r2SCAN predicts that La3In2Sn (P-3m1) has a states at the Fermi level per eV per atom of its element (La 5d) of 0.50, a states at the Fermi level per eV per atom of its element (La 4f) of 0.081, a states at the Fermi level per eV per atom of its element (In 5s) of 0.048, a states at the Fermi level per eV per atom of its element (In 5p) of 0.23, a states at the Fermi level per eV per atom of its element (Sn 5s) of 0.031 and a states at the Fermi level per eV per atom of its element (Sn 5p) of 0.21.

r2SCAN+rVV10 gives C20H14N2 (P-1) a shear modulus of 5.7 GPa, a Young's modulus of 15.0 GPa, a Poisson ratio of 0.31, a density of 1.33 g/cm³, a hydrostatic bulk modulus of 10.9 GPa and a universal anisotropy index of 12.